DFT results

## bixbyite In2O3, Mo–vacancy defect pair (Mo_In–V_In), In sites with 6 O ligands, mean bond length 2.19 Å, and 6 O ligands, mean bond length 2.19 Å, net spin moment 1 μB when the charge is +3 and 0 μB when it is +2
DD-r2SCAN results
remark: one charge is never the lowest (negative U); the host also self-traps holes; from an extrapolated curve; such barriers missed their lab check, and real ones can be far lower
hole capture barrier E_b (classical, CCD, initial charge state q = +2): 0.03 eV